{"compound": "BiTa2O6F", "space_group": "Imma", "method": "G0W0 with spin-orbit coupling", "theoretical energy gap [eV]": 3.54}
{"compound": "Na2Co12Si7", "space_group": "P-6", "method": "r2SCAN+DMFT at 600 K with a fixed double counting", "resistivity change with the assumed scattering rate scaled by 0.1 [%]": 57}
{"compound": "TaNi5Zn2", "space_group": "I4/mmm", "method": "r2SCAN", "shear modulus [GPa]": 94, "elastic modulus [GPa]": 243}
{"compound": "YPdPt4", "space_group": "F-43m, No. 216", "method": "Eliashberg theory (on r2SCAN's linear response, with PBEsol's spin-orbit correction)", "λ⟨ω²⟩ (r2SCAN, with any SOC correction) [meV²]": 56, "logarithmic average phonon frequency ω_log in r2SCAN, including any spin-orbit correction [meV]": 8.9}